Calculated properties

| Formula | System | Method | Remark | Initial-state Ga 1s core-level binding energy shift relative to the Ga average in the defect-free film [eV] | Ga 1s BE shift (initial state only, same atom, defective minus pristine) [eV] |
|---|---|---|---|---|---|
| a-InGaZnO4 cooled at a rate of 270 × 10¹² K/s | Ga atom (bonded to 5 O; 2.81 Å from the defect) at interstitial H (charge +1; as a hydroxyl; nearest metals In at 2.6 Å, In at 2.7 Å, In at 2.8 Å, Ga at 2.8 Å and Zn at 2.9 Å) | r²SCAN | not checked against measurements; a learned potential made the glass; includes a lasting rearrangement of the glass; without the cell's charged background, about 0.2 eV higher per unit of positive charge; with the core hole its sign may differ | 0.15 | 0.10 |
| amorphous oxide with a metal composition of In:Ga:Zn = 2:1:1 | Ga atom (bonded to 4 O; to 5 O without the defect; 3.41 Å from the defect) at interstitial H (charge +1; as a hydroxyl; nearest metals In at 2.7 Å, In at 2.7 Å, In at 2.8 Å, In at 3.2 Å and Ga at 3.4 Å) | r²SCAN | not checked against measurements; a learned potential made the glass; without the cell's charged background, about 0.2 eV higher per unit of positive charge; with the core hole its sign may differ | 0.18 | 0.18 |
| amorphous ternary oxide containing indium and gallium in a mole ratio of 1 to 2 | Ga atom (bonded to 4 O; 3.32 Å from the defect) at interstitial H (charge +1; as a hydroxyl; nearest metals Ga at 2.4 Å, Ga at 2.4 Å, Ga at 2.7 Å, Ga at 2.8 Å and Ga at 3.0 Å) | r²SCAN | not checked against measurements; a learned potential made the glass; includes a lasting rearrangement of the glass; without the cell's charged background, about 0.2 eV higher per unit of positive charge; with the core hole its sign may differ | 0.08 | 0.04 |
| amorphous oxide with a metal composition of In:Ga:Zn = 1:3:2 | Ga atom (bonded to 5 O; 3.55 Å from the defect) at an O vacancy holding one H (charge +1; as H on metal; the missing O was bonded to 3 Ga and 1 Zn; nearest metals Ga at 1.8 Å, Ga at 2.2 Å, Ga at 2.3 Å, Zn at 2.3 Å and Ga at 2.9 Å) | r²SCAN | not checked against measurements; a learned potential made the glass; without the cell's charged background, about 0.2 eV higher per unit of positive charge; with the core hole its sign may differ | 0.22 | 0.18 |
| amorphous Ga-Zn oxide (Ga:Zn = 2:1) | Ga atom (bonded to 4 O; 2.76 Å from the defect) at an O vacancy (charge +2; the missing O was bonded to 3 Ga; nearest metals Ga at 2.2 Å, Ga at 2.2 Å, Ga at 2.8 Å, Ga at 3.3 Å and Zn at 3.4 Å) | r²SCAN | not checked against measurements; a learned potential made the glass; includes a lasting rearrangement of the glass; without the cell's charged background, about 0.2 eV higher per unit of positive charge; with the core hole its sign may differ | 0.37 | 0.16 |
| amorphous ternary oxide containing indium and gallium in a mole ratio of 1 to 5 | Ga atom (neighbours O at 1.89, 1.90, 1.93 and 2.20 Å; H at 1.55 Å; nearest metal Ga at 2.69 Å; 1.55 Å from the defect) at an O vacancy holding one H (charge -1; as H on metal; the missing O was bonded to 3 Ga; nearest metals Ga at 2.1 Å, Ga at 2.2 Å, Ga at 2.3 Å, Ga at 3.1 Å and Ga at 3.7 Å) | r²SCAN | not checked against measurements; a learned potential made the glass; metals trap two of the electrons, and in HSE06 such forms are almost never as stable as charge +1; includes a lasting rearrangement of the glass; without the cell's charged background, about 0.2 eV higher per unit of positive charge; with the core hole its sign may differ | 0.01 | -0.04 |
| non-crystalline Ga2O3 | Ga atom (bonded to 4 O; 3.21 Å from the defect) at an O vacancy holding one H (charge -1; as H on metal; the missing O was bonded to 3 Ga; nearest metals Ga at 1.6 Å, Ga at 1.9 Å, Ga at 2.4 Å, Ga at 3.2 Å and Ga at 3.5 Å) | r²SCAN | not checked against measurements; a learned potential made the glass; metals trap two of the electrons, and in HSE06 such forms are almost never as stable as charge +1; without the cell's charged background, about 0.2 eV higher per unit of positive charge; with the core hole its sign may differ | -0.05 | 0.06 |
| amorphous ternary oxide containing gallium and zinc in a mole ratio of 5 to 1 | Ga atom (bonded to 5 O; 2.52 Å from the defect) at interstitial H (charge +1; as a hydroxyl; nearest metals Ga at 2.5 Å, Ga at 2.5 Å, Zn at 2.5 Å, Zn at 2.5 Å and Ga at 2.6 Å) | r²SCAN | not checked against measurements; a learned potential made the glass; includes a lasting rearrangement of the glass; without the cell's charged background, about 0.2 eV higher per unit of positive charge; with the core hole its sign may differ | 0.47 | -0.08 |
| amorphous oxide with a metal composition of In:Ga:Zn = 1:1:2 | Ga atom (bonded to 4 O; 3.52 Å from the defect) at interstitial H (charge -1; as H on metal; nearest metals Zn at 1.7 Å, Ga at 1.7 Å, Zn at 2.9 Å, Zn at 3.0 Å and In at 3.3 Å) | r²SCAN | not checked against measurements; a learned potential made the glass; usually not the lowest form at this charge; includes a lasting rearrangement of the glass; without the cell's charged background, about 0.2 eV higher per unit of positive charge; with the core hole its sign may differ | -0.30 | -0.16 |
| amorphous oxide with a metal composition of In:Ga:Zn = 1:2:1 | Ga atom (bonded to 4 O; 3.54 Å from the defect) at an O vacancy holding one H (charge +1; as H on metal; the missing O was bonded to 3 Ga; nearest metals Ga at 1.7 Å, Ga at 2.7 Å, Zn at 3.2 Å, Ga at 3.3 Å and Zn at 3.5 Å) | r²SCAN | not checked against measurements; a learned potential made the glass; without the cell's charged background, about 0.2 eV higher per unit of positive charge; with the core hole its sign may differ | -0.07 | 0.20 |
| amorphous ternary oxide containing gallium and zinc in a mole ratio of 1 to 1 | Ga atom (with a share of the trapped electrons; neighbours O at 1.83, 1.87 and 1.96 Å; nearest metal Ga at 2.48 Å; 2.41 Å from the defect) at an O vacancy holding one H (charge -1; as H on metal; the missing O was bonded to 2 Ga and 1 Zn; nearest metals Ga at 1.9 Å, Zn at 1.9 Å, Ga at 2.4 Å, Zn at 3.2 Å and Ga at 3.3 Å) | r²SCAN | not checked against measurements; a learned potential made the glass; metals trap two of the electrons, and in HSE06 such forms are almost never as stable as charge +1; without the cell's charged background, about 0.2 eV higher per unit of positive charge; with the core hole its sign may differ | -0.29 | -0.22 |
| amorphous oxide with a metal composition of In:Ga:Zn = 2:2:1 | Ga atom (bonded to 4 O; 3.14 Å from the defect) at interstitial H (charge +1; as a hydroxyl; nearest metals Ga at 2.4 Å, Ga at 2.4 Å, In at 2.9 Å, In at 3.1 Å and Ga at 3.1 Å) | r²SCAN | not checked against measurements; a learned potential made the glass; without the cell's charged background, about 0.2 eV higher per unit of positive charge; with the core hole its sign may differ | 0.23 | 0.09 |
| amorphous In-Ga-Zn oxide (In:Ga:Zn = 1:3:6) | Ga atom (bonded to 3 O; to 4 O without the defect; 1.26 Å from the defect) at an O vacancy holding one H (charge -1; as H on metal; the missing O was bonded to 2 Ga and 2 Zn; nearest metals Ga at 1.3 Å, Zn at 1.8 Å, Zn at 2.0 Å, Zn at 3.1 Å and Ga at 3.6 Å) | r²SCAN | not checked against measurements; a learned potential made the glass; metals trap two of the electrons, and in HSE06 such forms are almost never as stable as charge +1; includes a lasting rearrangement of the glass; without the cell's charged background, about 0.2 eV higher per unit of positive charge; with the core hole its sign may differ | 0.11 | 0.28 |